HSE06 run on copper(II) metasilicate [Pmma] (remark: not the ground state) finished: calculated energy gap between occupied and unoccupied states = 3.805 eV, largest on-site spin moment = 0.777 μB
PBEsol run on Y8CuAs3Te4 [R-3m] finished: calculated energy gap between occupied and unoccupied states = 0.000 eV
LDA run on alpha-trigermanium tetranitride, Re_Ge defect (site 2 of 2), 1/12 substitution finished: calculated energy gap between occupied and unoccupied states = 0.077 eV
HSE06 run on TiPdSi [Pnma], Bi_Ti defect, 1/8 substitution finished: calculated energy gap between occupied and unoccupied states = 0.000 eV
WC run on barium indium oxide [P4/mmm] finished: calculated energy gap between occupied and unoccupied states = 0.179 eV
TASK run on W3MoS2Se4Te2 [P3m1], Br_Se defect (site 3 of 4), 1/12 substitution finished: calculated energy gap between occupied and unoccupied states = 0.000 eV
LDA (VWN) run on MgVO2 [C2/m] finished: calculated energy gap between occupied and unoccupied states = 0.000 eV
DD-r2SCANH run on CaB2GeO6 [R-3], Ga_Ge defect, 1/4 substitution finished: calculated energy gap between occupied and unoccupied states = 0.000 eV, total spin moment per cell = 1 μB, largest on-site spin moment = 0.090 μB
r²SCAN run on HgZn7S4Te4 [P3m1], Bi_Te defect (site 4 of 4), 1/12 substitution finished: calculated energy gap between occupied and unoccupied states = 0.000 eV
DSH run on tetragonal dizinc titanate, Bi_Zn defect (6-fold site), 1/8 substitution finished: calculated energy gap between occupied and unoccupied states = 2.259 eV, total spin moment per cell = 1 μB, largest on-site spin moment = 0.729 μB
HSE06 run on SiSn [P-3m1], P substituting for Si (next to 4 Sn), 6.25% P finished: calculated energy gap between occupied and unoccupied states = 0.000 eV
PBEsol0 run on LiAg2SbSe4 [I-4], Au substituting for Ag (site 2 of 2), 1 in 8 finished: calculated energy gap between occupied and unoccupied states = 1.617 eV
HSE06 run on tavorite-type LiFeSO4F, Nb_S defect, 1/4 substitution finished: calculated energy gap between occupied and unoccupied states = 0.160 eV, total spin moment per cell = 1 μB, largest on-site spin moment = 4.118 μB
BEEF-vdW run on In3GaSb4 [I-42m], B_Ga defect, 1/4 substitution finished: calculated energy gap between occupied and unoccupied states = 0.000 eV
SOGGA11 run on In8P5As2Sb [Amm2], neutral P_In defect (site 4 of 4), supercell size: 32 atoms finished: calculated energy gap between occupied and unoccupied states = 0.000 eV
LDA run on silver metaantimonate [C2/m], As_Sb defect, 1/6 substitution finished: calculated energy gap between occupied and unoccupied states = 0.131 eV
DD-RSH-CAM run on paraelectric SnPS3, Te_P defect, 1/8 substitution finished: calculated energy gap between occupied and unoccupied states = 1.326 eV, total spin moment per cell = 1 μB, largest on-site spin moment = 0.364 μB
v2-sregTM run on ReSTe [F-43m] finished: calculated energy gap between occupied and unoccupied states = 0.173 eV
WC run on TaTe4 [P4/mcc] finished: calculated energy gap between occupied and unoccupied states = 0.000 eV
HSE06 run on Mg2CdZnSe4 [I-42m], As substituting for Se, 1 in 16 finished: calculated energy gap between occupied and unoccupied states = 0.000 eV
LDA run on delafossite LaCuO2 [R-3m], vanadium-on-copper substitution, 1/8 substitution finished: calculated energy gap between occupied and unoccupied states = 0.403 eV
rVV10 run on Hg3ZnS2Se2 [Pmm2] finished: calculated energy gap between occupied and unoccupied states = 0.000 eV
LDA run on Sn6SiO8 [F-43m], Bi substituting for Si, 1 in 4 finished: calculated energy gap between occupied and unoccupied states = 0.000 eV
r²SCAN run on Al3B3As4Sb2 [P3m1] finished: calculated energy gap between occupied and unoccupied states = 0.000 eV